First-principles data

When GaBP2 (space group P-4m2) (-3% biaxial strain in the (001) plane) is calculated with B3LYP, the calculated E_g is 1.2 eV.